{"formula": "NaCeSe2", "sg": "R-3m", "case": "(11-20) facet, 12.7 Å thick film", "xc": "PBEsol+SOC", "remark": "doubtful: differences from other cells or methods may come from unequal k-meshes, smearings or other settings", "surface energy [J m⁻²]": 0.7}
{"formula": "Mg3ScNi4", "sg": "P4/mmm", "case": "(110) facet, 4.4 Å thick film", "xc": "GGA-PBEsol", "surface energy [J m⁻²]": 1.3}
{"formula": "BaRh2Sb", "sg": "R-3m", "case": "(11-20) facet, 9.0 Å thick film", "xc": "r2SCAN+rVV10+SOC", "surface energy [J m⁻²]": 1.2}
{"formula": "ScHfAg", "sg": "Pnma", "case": "(001) surface, 6.0 Å film", "xc": "HSE03", "remark": "doubtful: it includes the strain energy of another functional's geometry", "surface energy [J m⁻²]": 2.2}
{"formula": "Cs2Ga3", "sg": "I4/mmm", "case": "(101) surface, 5.8 Å film", "xc": "WC", "remark": "doubtful: it includes the strain energy of another functional's geometry", "surface energy [J m⁻²]": 0.2}
{"formula": "MgIn2Ga2", "sg": "P4/mbm", "case": "(100) facet, 7.2 Å thick film", "xc": "GGA-PBEsol", "surface energy [J m⁻²]": 0.7}
{"formula": "YRhGe", "sg": "Pnma", "case": "(110) facet, 5.4 Å thick film", "xc": "HISS", "remark": "doubtful: it includes the strain energy of another functional's geometry", "surface energy [J m⁻²]": 1.7}
{"formula": "D022 VPd3", "case": "(100) facet, 5.7 Å thick film", "xc": "BLYP", "remark": "not the ground state; doubtful", "surface energy [J m⁻²]": 1.3}
{"formula": "MgTi2Mo", "sg": "P4/mmm", "case": "(110) facet, 4.5 Å thick film", "xc": "GGA-PBEsol", "surface energy [J m⁻²]": 1.8}
{"formula": "MgNiO3", "sg": "R-3", "case": "(0001) facet, 13.5 Å thick film", "xc": "GGA-PBEsol", "surface energy [J m⁻²]": 0.9}
{"formula": "Sc3GeTe2", "sg": "C2/c", "case": "(010) facet, 12.0 Å thick film", "xc": "r2SCAN+SOC", "remark": "doubtful: it includes the strain energy of another functional's geometry", "surface energy [J m⁻²]": 1.4}
{"formula": "Ba2Se3", "sg": "P-1", "case": "(001) facet, 6.5 Å thick film", "xc": "DFT-LDA", "remark": "doubtful: it includes the strain energy of another functional's geometry", "surface energy [J m⁻²]": 0.3}
{"formula": "YGe", "sg": "I41/amd", "case": "(001) surface, 10.6 Å film", "xc": "r²SCAN", "surface energy [J m⁻²]": 1.0}
{"formula": "TiFeIrGa", "sg": "F-43m", "case": "(110) facet, 6.3 Å thick film", "xc": "GGA-PBEsol", "surface energy [J m⁻²]": 2.5}
{"formula": "D024 ZrPd3", "sg": "P63/mmc", "case": "(0001) surface, 20.7 Å film", "xc": "r²SCAN", "surface energy [J m⁻²]": 1.8}
{"formula": "HgAs2", "sg": "P-3m1", "case": "(10-11) facet, 8.4 Å thick film", "xc": "DFT-LDA", "remark": "doubtful: it includes the strain energy of another functional's geometry", "surface energy [J m⁻²]": 0.6}
{"formula": "TiMnSb", "sg": "P4/nmm", "case": "(001) facet, 18.1 Å thick film", "xc": "PET-OMat-S (machine-learned potential)", "surface energy [J m⁻²]": 0.4}
{"formula": "InTaO3", "sg": "C2/m", "case": "(110) facet, 12.5 Å thick film", "xc": "MS1", "remark": "doubtful: it includes the strain energy of another functional's geometry", "surface energy [J m⁻²]": 0.4}
{"formula": "YNiSn", "sg": "P-62m", "case": "(10-10) surface, 18.7 Å film", "xc": "DFT-LDA", "remark": "doubtful: it includes the strain energy of another functional's geometry", "surface energy [J m⁻²]": 1.6}
{"formula": "Hf2TiNi", "sg": "P4/mmm", "case": "(110) facet, 4.4 Å thick film", "xc": "PET-OMat-S (machine-learned potential)", "surface energy [J m⁻²]": 1.4}
{"formula": "SrLa5In4", "sg": "P4/mmm", "case": "(110) facet, 5.5 Å thick film", "xc": "r2SCAN+D3(BJ)-ATM+SOC", "remark": "doubtful: it includes the strain energy of another functional's geometry", "surface energy [J m⁻²]": 0.8}
{"formula": "ordered W0.5Mo0.5Ru3", "sg": "P-3m1", "case": "(0001) facet, 8.6 Å thick film", "xc": "r²SCAN", "surface energy [J m⁻²]": 2.6}
{"formula": "SrMn2F6", "sg": "P-31m", "case": "(10-11) surface, 14.0 Å film", "xc": "r²SCAN", "surface energy [J m⁻²]": 0.5}
{"formula": "Y2NiP", "sg": "Amm2", "case": "(110) facet, 8.3 Å thick film", "xc": "GGA-PBEsol", "surface energy [J m⁻²]": 1.2}